Simulation summary

With r²SCAN, we obtain for VMoPd4 in Pmmm a quadrupole coupling size (Mo) of 1.19 MHz and a highest NQR line (Mo) of 0.348 MHz. With r2SCAN+rVV10, we obtain for Ba2AlGeP in P21/m a quadrupole coupling size (Ge) of 10.1 MHz, a highest NQR line (Ge) of 1.57 MHz, a field gradient Vzz (P) of -3.45 ×10²¹ V/m² and a field gradient's asymmetry (P) of 0.33. Calculations on CuMg$_{14}$ZnO$_{16}$ (copper magnesium zinc oxide) in No. 47 with r2SCAN+U yield a quadrupole coupling size (Zn) of 9.46 MHz and a highest NQR line (Zn) of 2.82 MHz. With r²SCAN, we obtain for TbMoO4Cl in C2/m a quadrupole coupling size (Cl) of 7.52 MHz and a highest NQR line (Cl) of 3.88 MHz. With r²SCAN, we obtain for intermetallic Sr$_{2}$Mg$_{2}$Ag$_{15}$ in No. 166 a quadrupole coupling size (Mg) of 2.52 MHz and a highest NQR line (Mg) of 0.755 MHz. Calculations on intermetallic ZrTi$_{2}$Nb$_{2}$ in No. 13 with r²SCAN yield a quadrupole coupling size (Ti) of 14.5 MHz, a highest NQR line (Ti) of 3.10 MHz, a field gradient Vzz (Nb) of 9.40 ×10²¹ V/m², a field gradient's asymmetry (Nb) of 0.27, a quadrupole coupling size (Nb) of 72.8 MHz and a highest NQR line (Nb) of 12.1 MHz. With r²SCAN, we obtain for La2MnAgAs2O2 in P-4m2 a quadrupole coupling size (Mn) of 7.08 MHz, a highest NQR line (Mn) of 2.12 MHz, a field gradient Vzz (Ag) of 1.80 ×10²¹ V/m², a field gradient's asymmetry (Ag) of 0.00, a field gradient Vzz (As) of 5.86 ×10²¹ V/m² and a field gradient's asymmetry (As) of 0.52. Calculations on LaSc2Cu in P4/mmm with r²SCAN yield a quadrupole coupling size (Sc) of 1.46 MHz, a highest NQR line (Sc) of 0.314 MHz, a field gradient Vzz (Cu) of 0.54 ×10²¹ V/m², a field gradient's asymmetry (Cu) of 0.00, a quadrupole coupling size (Cu) of 2.89 MHz and a highest NQR line (Cu) of 1.45 MHz. With r²SCAN, we obtain for HgAs$_{2}$O$_{6}$ in No. 162 a quadrupole coupling size (O) of 7.94 MHz and a highest NQR line (O) of 2.27 MHz. Calculations on intermetallic MgRuIn$_{2}$ in No. 63 with r²SCAN yield a quadrupole coupling size (Ru) of 25.1 MHz, a highest NQR line (Ru) of 7.28 MHz, a field gradient Vzz (In) of -12.9 ×10²¹ V/m², a field gradient's asymmetry (In) of 0.63, a quadrupole coupling size (In) of 240 MHz and a highest NQR line (In) of 38.8 MHz. With r²SCAN, we obtain for Gd2Pd2Cd in P4/mbm a quadrupole coupling size (Pd) of 148 MHz, a highest NQR line (Pd) of 42.3 MHz, a field gradient Vzz (Cd) of 7.29 ×10²¹ V/m² and a field gradient's asymmetry (Cd) of 0.05. With r²SCAN, we obtain for intermetallic HfZrCo$_{2}$ in No. 123 a quadrupole coupling size (Zr) of 1.74 MHz, a highest NQR line (Zr) of 0.522 MHz, a field gradient Vzz (Co) of 0.36 ×10²¹ V/m², a field gradient's asymmetry (Co) of 0.85, a quadrupole coupling size (Co) of 3.65 MHz and a highest NQR line (Co) of 0.722 MHz.